Simulation summary

[DFT-PBEsol] Ir2ZnSe4 (space group Fd-3m) (remark: doubtful): static dielectric constant = 16.5
[HSE06+D3(BJ)] TiTe3 (space group P2_1/m) (remark: without LO-TO splitting): highest zone-center phonon = 283 cm-1
[DFT-PBEsol] SnCaSe2 (space group R-3m): elastic Debye temperature = 272.5 K
[SevenNet-l3i5 (machine-learned potential)] Cs2SrZn2S4 (space group C2/m): formation energy = -1.26 eV/atom
[DFT-HSE06] NaLi3Be2TeS3 (space group Cm): highest zone-centre vibration of the computed cell = 611.9 cm⁻¹
[DFT-PBEsol] Mo2NbTa (space group Fm-3m): formation energy = -0.16 eV/atom
[PET-MAD-S 1.6+D3(BJ) (machine-learned potential)] ZrCdAg2S4 (space group I-42m) (remark: without LO-TO splitting): highest zone-center phonon = 369 cm-1
[DFT (LDA)] SnInCu2Pd2 (space group I4mm): density of states within about 0.2 eV of the Fermi level = 0.406 states/eV per atom
[PET-OMat-S (machine-learned potential)] AlGaHf (space group Imma): shear modulus (Hill average) = 77.24 GPa, Young's modulus (Hill average) = 190.2 GPa, Poisson's ratio (Hill average) = 0.231, longitudinal speed of sound in a polycrystal = 4.980 km/s, transverse speed of sound in a polycrystal = 2.945 km/s, elastic Debye temperature = 377.0 K
[MACE-MPA-0 (machine-learned potential)] SnTi2N (space group P6_3/mmc): formation energy = -1.13 eV/atom
[DFT-r2SCAN] Ir3Cr (space group Pm-3m), +1.5% (110) biaxial strain, out-of-plane dimension fixed: mean distance to the nearest neighbour = 2.691 Å, shortest distance from Cr to its first shell of neighbours = 2.691 Å, longest distance from Cr to its first shell of neighbours = 2.732 Å
[DFT-r2SCAN] PbAg2Cl4 (space group C2/m) (remark: without LO-TO splitting): highest zone-center phonon = 226 cm-1
[r2SCAN+SOC] SnIn (space group P4/mmm), -1% uniaxial strain parallel to [100] (remark: doubtful: the k-mesh, or the interpolation on it, may be too coarse): energy relative to the unstrained cell = 0.621 meV/atom, uniaxial stress, positive in tension = -0.755 GPa
[DFT-r2SCAN] Cu2NiNb (space group Pmmn): lattice constant a = 4.295 Å, lattice constant b = 5.241 Å, lattice constant c = 4.545 Å, density = 9.045 g/cm³, mean distance to the nearest neighbour = 2.530 Å
[DFT-HSE06] SnCuPd2 (space group Fmmm): volume = 15.4 Å³/atom
[HISS+SOC] In3Te4 (space group R-3m): computed band gap = 0.00 eV
[MACE-MPA-0 (machine-learned potential)] Pd5Ta (space group Cmmm): volume = 15.6 Å³/atom
[DFT-PBEsol] FeInLa2O6 (space group R-3) (remark: not the ground state): volume = 12.9 Å³/atom
[PET-OMAD-S (machine-learned potential)] Sn2Pd3Sc2 (space group R3m) (remark: without LO-TO splitting): highest zone-center phonon = 233 cm-1
[DFT-HSE06] Sc2Se (space group P6_3mc), constrained to the Sc2S lattice: computed band gap = 0.00 eV
[HSEsol] Pb4CGe3 (space group P-4m2), -1.5% isotropic strain within the (001) plane: volume = 26.8 Å³/atom
[PET-OMat-S (machine-learned potential)] TaGdO4 (space group P2/c), +1.5% [010]/[100] shear strain: lowest optical phonon at the zone centre (negative if imaginary) = 96.83 cm⁻¹
[DFT-PBEsol] Rb2ZnCdOSe2 (space group Cm): hole mass (harmonic mean over directions) = 0.552 m_e, shear modulus (Hill average) = 15.94 GPa, Young's modulus (Hill average) = 40.22 GPa, highest zone-centre vibration of the computed cell = 604.8 cm⁻¹, energy of mixing from Rb2Cd2OSe2 and Rb2Zn2OSe2 in the C2/m structure = 7.882 meV/atom, Poisson's ratio (Hill average) = 0.261
[DFT-HSE06] ZnCaO2 (space group P4/mmm): shear modulus (Hill average) = 51.77 GPa, Young's modulus (Hill average) = 135.9 GPa, elastic constant C11 = 264.9 GPa, elastic constant C12 = 200.9 GPa, elastic constant C13 = 12.25 GPa, elastic constant C33 = 192.9 GPa